formula & space group & system & method & remark & result \\
\hline
α-BaZn2As2 & Pnma, #62 & V_As[0] center, 4c position, (x, y, z) = (0.48, 0.25, 0.66), arsenic-rich environment & r2SCAN & - & defect formation energy without geometry optimisation 3.38 eV \\
magnesium aluminate spinel & Fd-3m, #227 & N_O center & r2SCAN with HSE06 band edges & - & number of unpaired spins in charge state +3 0.00; number of unpaired spins in charge state +2 1; number of unpaired spins in charge state +1 2; number of unpaired spins in charge state 0 1; number of unpaired spins in charge state -1 0.00 \\
Cd(HF)(AsF6)2 & P21/c, #14 & In_Cd center & r2SCAN with HSE06 band edges & - & number of unpaired spins in charge state +1 0.00; number of unpaired spins in charge state 0 1; number of unpaired spins in charge state -1 0.00 \\
Fe3Pt & Fm-3m & (110) surface, ending in Fe3Pt over Fe3Pt & r2SCAN & - & local moment on the platinum atoms nearest the surface 0.46 μB \\
Al3O3N & Pnma & (001) surface, ending in half a plane of Al2O4 over Al & r2SCAN & - & displacement of surface aluminum atoms away from the middle of the slab -0.20 Å; displacement of surface oxygen atoms away from the middle of the slab 0.17 Å \\
double perovskite Sr2GdRuO6(010) surface & - & O termination above O and Sr & r2SCAN & - & γ_surf 1.2 J/m2 \\
Mg4P6N12S(211) surface & I-43m, #217 & half a layer of N termination above 2 P, from the bulk band edges & r2SCAN & - & electron affinity (EA) 1.8 eV \\
β-gallium(III) oxide & C2/m, #12 & S_O–O_i pair & HSE06 & S_O–O_i(+4) can rearrange into a lower defect; S_O–O_i(+4) may not be converged; S_O–O_i(+2) has rearranged away from the named sites; the host may rearrange around S_O–O_i(+4) & charge-state transition level (4+/2+) referenced to the VBM 0.33 eV; charge-state transition level (4+/2+) under the CBM 3.85 eV \\